First-principles data

the gas-phase reaction NbF5(OH2) → NbF5 + H2O by r²SCAN-D4//PBE0-D3(BJ) (remark: not checked against measurements) → bond dissociation enthalpy (BDE) at 298 K 78.2 kJ mol⁻¹
monoclinic gallium oxide, point defect C(O), O site (CN = 3, incl. 2 Ga_tet), net charge +4, off-site C after relaxation, interstitial-vacancy-pair-like by r²SCAN (remark: rough, as a distortion around the defect is nearly unstable) → on-site IFC of C (softest axis) 11.3 eV/Å², intermediate principal value of the onsite force-constant tensor Φ_ii of the carbon atom 39.5 eV/Å², maximum principal value of the onsite force-constant tensor Φ_ii of the carbon atom 63.1 eV/Å²
bare Ru(0001) versus methylated amorphous SiO2 (a model of SiOCH), with 2.8 Si-CH3 and 1.4 OH per nm², initial uptake of tricarbonyl(trimethylenemethane)ruthenium after the inhibitor iodoethane (100 Pa; a full layer wherever it stays), precursor at 10 Pa by transition-state theory on r²SCAN+rVV10 (no better than guessing on published processes) (remark: this method missed its lab check on sticking probabilities; first steps on ideal surfaces, not a film's selectivity; one patch of a glass that a learned potential made; the slab may have a lower form; this approach missed its lab check on selectivity; uptake on Ru(0001) is rough; uptake on SiOCH may be too low) → lg of the substrate-to-substrate uptake rate ratio, Ru(0001) divided by SiOCH, T = 150 °C -0.6
hydroxylated monoclinic ZrO2(-111), with 4.5 bridging OH per nm², reaction C4H9O2* + H2O → C4H10O2 + OH* at a full inhibitor layer of butanal (bound by butanal + H* → C4H9O*; 3.0 per nm²), 1.33 nm² cell, gas at 10 Pa by transition-state theory on ωB97M-V//r²SCAN+rVV10 (remark: r2SCAN+rVV10 missed its lab check on layers' densities and losses; a higher saddle may lie on the way) → Arrhenius activation energy E_a with the adsorbed state as initial state, T = 250 °C 1.39 eV, lg(k/s⁻¹) for the reaction starting from the adsorbed state, 250 °C -0.9, base-10 logarithm of the reverse rate coefficient in s⁻¹ at 250 °C 10.7, log10 of the reaction probability at 250 °C -12.5
diamond cubic silicon, nearest-neighbor Al(Si)–O(i) pair, charge 0, spin 1/2, about Cs symmetry, nucleus: Si with 4 Si at 2.36 to 2.37 Å, 3.66 Å from the atom with the most spin, mean of 2 alike by HSE (remark: this charge is never the stable one; probably depends on the cell's size; sensitive to the k-mesh) → spin density integrated over the atom's Voronoi cell 0.025 electrons, integrated s spin density inside the atomic PAW sphere 0.001 electrons, p-orbital spin population in the atom's PAW sphere 0.011 electrons, integrated d spin density inside the atomic PAW sphere 0.001 electrons
GaN(0001) (0.75 ML OH and 0.25 ML H2O filling the Ga top sites) + 7.6 HCl adsorbed per nm², removal of one surface atom as GaCl3(g), in-plane supercell area: 1.05 nm2 by HSE06//r²SCAN+rVV10 (remark: not checked against measurements; a rebuilt layer, which a real surface needn't reach; an upper bound; the polar slab has an unscreened field; the starting surface has a lower form) → ΔE_removal at the most favorable site found, with any ligands drawn from the surface 0.97 eV
wurtzite AlN [P63mc], interstitial C, charge +1, spin 1/2, about Cs symmetry, nucleus: C with 1 N at 1.24 Å and 2 Al at 1.95 to 1.96 Å, part of the defect, 1.24 Å from the atom with the most spin by r²SCAN on HSE06 geometries (remark: in a test radical the isotropic part was over 25% off the all-electron value) → ¹³C isotropic hyperfine parameter a_iso -5.91 MHz, axial component b of the carbon-13 hyperfine tensor (A∥ = a + 2b) 35.1 MHz
w-AlN:In with In at 33.3% of cation sites, (0001) film, +3% biaxial strain, one Al32In16N48 SQS, single-domain by LDA (remark: not checked against measurements) → C11 282 GPa, C12 96 GPa, C13 101 GPa, C33 262 GPa, C44 92 GPa
Hf(OiPr)4 adsorbed on TiN(111), with a full layer of O in the places of the next N, and H on one O in three, molecularly adsorbed at 0.62 per nm² by r²SCAN+rVV10 (remark: not checked against measurements; an idealized termination; counts from the monomer, though the vapour can be largely dimers) → adsorption energy, negative when adsorption is favourable -2.76 eV
tetragonal YBi2Cu2O4Se2 [I4/mmm], at the r2SCAN equilibrium geometry by GGA-PBEsol → ρ₀λ product along a (constant mean free path approximation) 31.3 ×10⁻¹⁶ Ω m², resistivity–mean free path product for transport along c, constant-λ approximation 617 ×10⁻¹⁶ Ω m², ρ_0λ from the directionally averaged conductivity in the constant-mean-free-path approximation 45.8 ×10⁻¹⁶ Ω m²
amorphous In-Zn oxide (In:Zn = 5:1), In atom (bonded to 6 O; 3.26 Å from the defect) at interstitial H (charge +1; as a hydroxyl; nearest metals In at 2.4 Å, Zn at 2.5 Å, In at 2.6 Å, Zn at 2.9 Å and In at 3.2 Å) by r²SCAN (remark: such values missed their lab check, which had only other elements; a learned potential made the glass) → ¹¹⁵In C_Q -182 MHz, asymmetry parameter η of the electric field gradient tensor 0.17
the gas-phase reaction Ir(Me-amd)(cod) + NH3 → Ir(NH2)(cod) + HMe-amd, Me-amd: N,N'-dimethylacetamidinato, cod: 1,5-cyclooctadiene by CCSD(T)//PBE0-D3(BJ) (remark: not checked against measurements; a species has a lower, rearranged form) → reaction enthalpy change, ΔH_rxn (298 K) 160.3 kJ mol⁻¹
dried a-SiO2 slab with a free OH coverage of 1.4 nm⁻² and strained Si exposed at the surface, C atom (bonded to 3 H and C; 1.8 Å above the adsorbate-free surface's top heavy atom) of intact adsorbed Hf(MeCp)2Me(OMe), adsorbed at an areal density of 0.69/nm² by r²SCAN on r²SCAN+rVV10 geometries (remark: one small patch, and a learned potential made the glass; the surface is metastable, as it has a lower form) → C Bader charge (ground state) 0.03 e, Bader charge of C with the core hole (hole charge included) -1.13 e, adsorbate's uptake of Bader electrons in response to core ionisation (overstates the charge transfer) 0.06
bare Ir(111) slab, C atom (bonded to 2 H and 2 C; C-C 1.52 Å) of intact adsorbed BuSH, adsorbed at an areal density of 0.98/nm² by r²SCAN on r²SCAN+rVV10 geometries → C Bader charge (ground state) 0.07 e, Bader charge of C with the core hole (hole charge included) -1.05 e, adsorbate's uptake of Bader electrons in response to core ionisation (overstates the charge transfer) 0.37
gas-phase dissociation CH2=CMeCOOMe → CH3C(CH2)C(O)OCH2 + H, parent molecule: methyl methacrylate by ωB97M-V//ωB97X-D3(BJ) (remark: not checked against measurements; a structure keeps a stray imaginary mode) → ΔE_diss(0 K) 4.18 eV
an isolated pair of neutral Cu and In atoms, lowest electronic state found, head-on collision, by centre-of-mass energy by scalar-relativistic Hartree-Fock (remark: not checked against measurements) → minimum interatomic separation R_min in a collision at 1000 eV 0.621 Å, minimum interatomic separation R_min in a collision at 3000 eV 0.4497 Å
Fe ad-cluster of 3 atoms on W(110), lowest-energy structure found, unreacted with the surface by r²SCAN+rVV10 (remark: this method missed its lab check) → energy gain per atom on clustering of isolated adatoms (positive if clustering is favorable) 0.17 eV, adatom detachment energy (one atom, final state an isolated adatom) 0.30 eV, excess energy per atom relative to the bulk metal 0.21 eV, average binding energy per atom of the supported cluster, free-atom reference (positive = bound) 4.68 eV
interface model 3 of SiO2 on Si(001), Si dangling bond (backed by three Si, a model of the Pb1 centre) with added F near the interface, 1.1 Å from interface 1 on the Si side by HSE (remark: one site in one model; the site was built around H, so may be tight; a lower structure may be missing; not checked against measurements) → E_bind (E_F at Si VBM, relative to interstitial F at 8.1 Å depth in Si, positive = bound) 1.92 eV, E_b (relative to F_i at 8.1 Å depth in Si, E_F = E_V + E_g/2 of Si, positive if bound) 2.60 eV, E_b (relative to F_i at 8.1 Å depth in Si, E_F = E_C of Si, positive if bound) 2.68 eV
transition state of the gas-phase reaction Hf(MeCp)2(CH3)2 + Si(NH2)4 → Hf(MeCp)2(CH3)(NH2) + Si(CH3)(NH2)3, singlet path; second reactant: a molecular model of an amino group; surface modeled: silicon nitride by ωB97X-D3(BJ) (remark: another of the model's groups binds in the highest saddle, which may lie too low) → unsigned imaginary frequency ν_i 194 cm-1, Hf–Si bond length (additional bond between the reactants) 3.05 Å, order of the additional hafnium-silicon bond between the two reacting species from Mayer analysis 0.15, Hf–N bond length (additional bond between the reactants) 2.68 Å, order of the additional hafnium-nitrogen bond between the two reacting species from Mayer analysis 0.30, net charge of the first reactant fragment from Hirshfeld population analysis -0.15 e
gas-phase reaction [InHMe2]2 → 2 InHMe2 by ωB97M-V//PBE0-D3(BJ) (remark: not checked against measurements) → Δ_dissH(298 K) 91.5 kJ mol⁻¹, G(products) − G(reactants) at 298 K and 1 bar 37 kJ mol⁻¹, G(products) − G(reactants) at 500 K and 1 bar -4 kJ mol⁻¹, G(products) − G(reactants) at 700 K and 1 bar -44 kJ mol⁻¹
Si surface vacancy on R-3m CaSi2(11-20) with Ca/Si termination, topmost atoms moved to the most favorable positions found, as-cut periodicity retained by RPBE (remark: the same calculation in r2SCAN missed its lab check on pure metals' adatoms; uses lower magnetic states in which it wasn't relaxed; this form of the face wouldn't be stable in equilibrium; the path runs obliquely to this direction) → barrier height for migration along the [1-10] direction 1.58 eV, diffusion barrier E_m perpendicular to [1-10] 1.58 eV
bare Ru(0001) slab, C atom (bonded to H, 2 C and Ru; one of 5 alike) of intact adsorbed (benzene)(1,3-cyclohexadiene)ruthenium, adsorbed at an areal density of 0.99/nm² by r²SCAN on r²SCAN+rVV10 geometries (remark: partly dissociated, with a bond stretched by over 18%; at best metastable, as a reacted form is lower) → C Bader charge (ground state) -0.07 e, Bader charge of C with the core hole (hole charge included) -1.10 e, adsorbate's uptake of Bader electrons in response to core ionisation (overstates the charge transfer) 0.86, max–min spread in initial-state C 1s chemical shifts among like atoms 0.53 eV
wurtzite AlN alloyed with Ca and Si at 12.5% and 12.5% of the cation sites, respectively, zero external stress, single Al36Ca6Si6N48 SQS cell, concerted ferroelectric switching via layered hexagonal geometry by r²SCAN (remark: the same calculation in r2SCAN+rVV10 missed its lab check; real films switch at far lower fields) → forward intrinsic coercive field (maximum-slope estimate from the switching path) 36.5 MV/cm, intrinsic coercive field from the maximum slope of the switching path, backward 35.4 MV/cm
cubic IrAl [Pm-3m], point defect W(Al) by r²SCAN + defect scattering theory (remark: not checked against measurements; may not be converged with the cell's size; spin-orbit coupling would change it) → dρ_0/dc (c → 0) 64.2 μΩ cm per at.%